First-principles data

DFT-PBEsol gives zinc-blende GaAs (F-43m) (+2.4% biaxial strain in the (001) plane, other dimensions held) an elastic strain energy of 12.05 meV atom⁻¹ and a mean in-plane stress (negative in compression) of 3.351 GPa. AM05 predicts that YSeH (P-6m2, No. 187) (+2.4% strain along [11-20], no Poisson relaxation) has an elastic strain energy of 5.004 meV atom⁻¹ and a uniaxial stress (tension positive) of 4.010 GPa. DFT-PBE gives MgZnTe2 (P-4m2) (-1.5% biaxial strain in the (001) plane) an elastic strain energy of 2.317 meV atom⁻¹ and a mean in-plane stress (negative in compression) of -0.746 GPa. MEAM (force field) predicts that rock-salt TiC (biaxially strained by +2.4% in the (001) plane) has an elastic strain energy of 21.12 meV atom⁻¹ and a mean in-plane stress (negative in compression) of 12.42 GPa. DFT-PBEsol gives NaCl (biaxially strained by -0.75% in the (001) plane) an elastic strain energy of 0.840 meV atom⁻¹ and a mean in-plane stress (negative in compression) of -0.510 GPa. PET-OMat-S+D3(BJ) (machine-learned potential) predicts that zinc-blende InP (F-43m) (+2% uniaxial strain along [111], other dimensions held) has an elastic strain energy of 3.647 meV atom⁻¹ and a uniaxial stress (tension positive) of 2.296 GPa. EAM (force field) predicts that Ag (biaxially strained by +0.75% in the (001) plane) has an elastic strain energy of 0.436 meV atom⁻¹ and a mean in-plane stress (negative in compression) of 0.527 GPa. PET-OMat-S+D3(BJ) (machine-learned potential) predicts that half-Heusler ScNiSb (F-43m) (+1.2% uniaxial strain along [001]) has an elastic strain energy of 1.556 meV atom⁻¹ and a uniaxial stress (tension positive) of 2.262 GPa. optB88-vdW gives MgGeN2 (R3m, No. 160) (biaxially strained by -1.5% in the (0001) plane) an elastic strain energy of 5.204 meV atom⁻¹ and a mean in-plane stress (negative in compression) of -4.731 GPa. DFT (LDA) gives B2NP (P-4m2) (-0.5% uniaxial strain along [001]) an elastic strain energy of 0.310 meV atom⁻¹ and a uniaxial stress (tension positive) of -2.341 GPa. DFT-r2SCAN gives β-BeO ([100]–[001] shear strain: +2.25%) an elastic strain energy of 1.568 meV atom⁻¹ and a shearing stress of 3.117 GPa. MACE-MPA-0 (machine-learned potential) predicts that Li3Ga2 (R-3m) (+3.6% shear strain between [0001] and [11-20]) has an elastic strain energy of 1.623 meV atom⁻¹ and a shearing stress of 0.951 GPa. DFT (LDA) gives TiSiC2 (P-4m2, No. 115) ((110) plane strained biaxially by -3%, remaining dimensions unchanged) an elastic strain energy of 30.24 meV atom⁻¹ and a mean in-plane stress (negative in compression) of -14.77 GPa. DFT-PBE gives InScN2 (P-4m2, No. 115) (+1.2% uniaxial strain parallel to [001]) an elastic strain energy of 0.506 meV atom⁻¹ and a uniaxial stress (tension positive) of 0.906 GPa. DFT-PBE gives GaBAs2 (P-4m2) (+1.2% biaxial strain in the (001) plane) an elastic strain energy of 2.899 meV atom⁻¹ and a mean in-plane stress (negative in compression) of 1.914 GPa. DFT (LDA) gives cubic BP (-0.5% uniaxial strain parallel to [111]) an elastic strain energy of 0.381 meV atom⁻¹ and a uniaxial stress (tension positive) of -2.165 GPa. PET-OMAD-S+D3(BJ) (machine-learned potential) gives zinc-blende BeSe (-0.75% uniaxial strain parallel to [111]) an elastic strain energy of 0.496 meV atom⁻¹ and a uniaxial stress (tension positive) of -1.258 GPa. DFT-PBE gives GeSi3 (P-4m2, No. 115) ((110) plane strained biaxially by +3.6%, remaining dimensions unchanged) an elastic strain energy of 30.50 meV atom⁻¹ and a mean in-plane stress (negative in compression) of 5.911 GPa. Stillinger-Weber (force field) gives CdTe (biaxially strained by +2% in the (001) plane) an elastic strain energy of 3.871 meV atom⁻¹ and a mean in-plane stress (negative in compression) of 0.884 GPa. PET-OMat-S (machine-learned potential) gives GaInN2 (R3m, No. 160) (+1.2% uniaxial strain parallel to [0001]) an elastic strain energy of 1.622 meV atom⁻¹ and a uniaxial stress (tension positive) of 3.141 GPa. PET-OMat-S (machine-learned potential) gives rock-salt BaSe (-1% uniaxial strain parallel to [111]) an elastic strain energy of 0.477 meV atom⁻¹ and a uniaxial stress (tension positive) of -0.396 GPa. Stillinger-Weber (force field) predicts that zinc-blende CdS (F-43m, No. 216) ((110) plane strained biaxially by +2.25%, remaining dimensions unchanged) has an elastic strain energy of 11.48 meV atom⁻¹ and a mean in-plane stress (negative in compression) of 3.166 GPa. RPBE predicts that CdZnS2 (P-4m2) (-2.4% biaxial strain in the (001) plane) has an elastic strain energy of 5.778 meV atom⁻¹ and a mean in-plane stress (negative in compression) of -1.616 GPa. DFT-PBEsol gives PbFCl-type LaSF (biaxially strained by +1.5% in the (001) plane) an elastic strain energy of 3.583 meV atom⁻¹ and a mean in-plane stress (negative in compression) of 2.174 GPa.